Formula, Space group, System, Theory, Total energy with respect to the P63mc structure (form 1) [meV/atom]
ZnTe, P63mc, started as P63mc (form 2), bond-order (force field), 0.040